{"formula": "PtAg3", "sg": "C2/m", "xc": "MACE-MPA-0 (machine-learned potential)", "E_f [eV per atom]": -0.01}
{"formula": "Mo2Si2C", "sg": "P63/mmc", "case": "on the lattice of Mo2Ga2C", "xc": "rev-vdW-DF2", "mean density of states in a window of roughly ±0.2 eV centred on EF [states/eV per atom]": 0.651}
{"formula": "AlTaO4", "sg": "C2/m", "xc": "r²SCAN+rVV10", "E_f [eV per atom]": -3.24}
{"formula": "Sn2PbSi", "sg": "P3m1", "xc": "HSE", "lowest optical phonon frequency at Γ (imaginary shown as negative) [1/cm]": 24.92}